With PBEsol, we obtain for lutetium tantalate (LuTaO4) (Cmmm) a calculated E_g of 2.66 eV.